First-principles data

PdTi2S4 (space group C2/m); r2SCAN; average volume of palladium atoms by Bader partitioning 15.7 Å3; average volume of titanium atoms by Bader partitioning 8.9 Å3; average volume of sulfur atoms by Bader partitioning 22.1 Å3
K4SnTe2Se2 (space group Pnma); r²SCAN+rVV10; shear modulus μ 8.2 GPa; Young's modulus 20.8 GPa; Poisson's ratio ν 0.27; mass per unit volume 3.46 g/cm^3; K 14.5 GPa; AU 1.1
Hf4GaAlC2 (space group P-6m2); r2SCAN; mean Bader charge on hafnium atoms 1.63 e; mean Bader charge on gallium atoms -1.09 e; mean Bader charge on aluminum atoms -0.90 e; mean Bader charge on carbon atoms -2.26 e
Zr2TeSe2 (space group Immm); r²SCAN+rVV10; electronic DOS at the Fermi energy 0.50 per eV per atom
Pr(SO4)(OH) (space group P21/c); r²SCAN shifted to the HSE06 gap (remark: 4f levels left out); direct absorption onset at α = 1 μm⁻¹ 7.60 eV; theoretical absorption threshold measured from the band-gap energy 0.27 eV; direct absorption onset at α = 10 μm⁻¹ 7.79 eV; direct contribution to the absorption coefficient at 589 nm 0.00 per μm; ideal solar cell efficiency for a 0.5 μm thick absorber with direct absorption only 0.0 %
TiTa2Fe8Al (space group P3m1); r2SCAN; Ti-site Vzz -0.18 ×10²¹ V/m²; ηQ(Ti) 0.00; Ti NQCC (absolute value) 1.09 MHz; highest ν_NQR(Ti) 0.233 MHz; Al-site Vzz -0.02 ×10²¹ V/m²
AgCuSb2Se4 (space group C2); r²SCAN+rVV10; ε″ (interband, 3 eV) 16; ε″ (interband, 5 eV) 8.3
Ni8RhSe8 (space group Fm-3m); r²SCAN with spin–orbit coupling; spin magnetization 0.11 T